We ran MACE-MPA-0 (machine-learned potential) on Ti$_5$WMn$_4$ (space group No. 123) and found that its energy of formation is -0.2 eV per atom.